Computed values

formula; system; method; remark; ionisation energy of occupied level 37, counted from the highest, degenerate levels grouped [eV]; ionisation energy of occupied level 38, counted from the highest, degenerate levels grouped [eV]; ionisation energy of occupied level 39, counted from the highest, degenerate levels grouped [eV]; ionisation energy of occupied level 40, counted from the highest, degenerate levels grouped [eV]; ionisation energy of occupied level 41, counted from the highest, degenerate levels grouped [eV]; ionisation energy of occupied level 42, counted from the highest, degenerate levels grouped [eV]
gaseous Ru(acac)(cod); name: (acetylacetonato)(1,5-cyclooctadiene)ruthenium; G0W0@ωB97X-D3(BJ)//ωB97X-D3(BJ); not checked against measurements; 21.1; 21.7; 22.4; 23.9; 24.4; 25.6